We ran HISS+SOC on Y3AsTe2 (space group P-3m1) (-0.75% biaxial strain in the (0001) plane) and found that its near-Fermi-level density of states (DOS, window half-width ≈ 0.2 eV) is 0.390 states/eV per atom, its E(ε) − E(0) is 1.088 meV atom⁻¹ and its avg. in-plane stress (+ = tension) is -0.796 GPa.

We ran OFR2 on Li$_{2}$Hg$_{2}$PSb (space group R3m, no. 160) (-0.5% uniaxial strain parallel to [1$\bar{1}$00]) and found that its near-Fermi-level density of states (DOS, window half-width ≈ 0.2 eV) is 0.081 states/eV per atom.

We ran GFN1-xTB (tight binding) on GaAl$_{5}$PAs$_{5}$ (space group P3m1, no. 156) (remark: without LO-TO splitting) and found that its highest Γ-point phonon frequency is 416 cm⁻¹.

When CdHg$_{4}$Te$_{5}$ (space group I$\bar{4}$m2, no. 119) is calculated with Stillinger-Weber (force field), the wavenumber of the lowest-lying optical phonon at the Brillouin zone centre (negative if imaginary) is 30.51 cm⁻¹.